Simulation summary

At the PBEsol level, the band of the C-C stretch of CH bonded to two C and Mg (the lower in wavenumber of 2 such; one mode per cell) at the reacting site after the step O-SiMe3* + MgCp2 → O-Mg(C5H5)* + Si(C5H5)Me3 (earlier: SiMe3(NMe2) binds at O-H and loses NMe2 as HNMe2) on (101)-oriented alpha-cristobalite SiO2 with 4.9 Q3 Si-OH surface sites per nm² (1.6 nm² supercell) (remark: the product may have lower forms) shows a d_avg of the bonds involved in the stretching mode of 1.422 Å.